DFT results

Task: estimate the r²SCAN+rVV10 result for ThMnTe$_3$ (space group Cmcm, no. 63).
Answer: frequency of the highest phonon mode 222 cm-1, highest LO phonon frequency at Γ 222 cm-1, mean vibrational frequency 103 cm-1, Debye temperature θ$_D$ from the average phonon frequency 198 K, maximum phonon gap 39 cm-1 and zero-point vibrational energy 19.2 meV atom⁻¹

Q: What does r²SCAN + SOC give for n-type carriers in BiCoTi (space group F$\bar{4}$3m, no. 216) (remark: The undoped crystal's own electrons and holes change the coefficient by 10 μV/K or more up to 10¹⁹ per cm³ at 900 K, and the second set's often at heavier doping and lower temperature too. Those values hang on the gap, and on giving electrons and holes the same relaxation time. HSE06 gives these bands a gap of 1.10 eV)?
A: The thermoelectric power (TEP) at 600 K with doping of 1e+18 per cubic centimetre is -771 μV/K, the thermoelectric power (TEP) at 600 K with doping of 1e+19 per cubic centimetre is -577 μV/K, the thermoelectric power (TEP) at 600 K with doping of 1e+20 per cubic centimetre is -380 μV/K and the thermoelectric power (TEP) at 600 K with doping of 1e+21 per cubic centimetre is -189 μV/K.